Simulation summary

## α-cristobalite SiO2(101) with an F coverage of 4.9 nm⁻², ligand transfer F* + AlH(CH3)2 → H* + AlF(CH3)2, which hands H to a top Si atom (originally bonded to 3 O and 1 F), 1.63 nm² cell
r²SCAN+rVV10 results
remark: not checked against measurements
E_ads before reaction (negative = bound): -0.53 eV
reaction energy at infinite separation of both reactants and products: -0.49 eV
reaction energy from the separated reactants to the adsorbed products, before desorption: -1.10 eV
ΔE_des of the gaseous product: 0.61 eV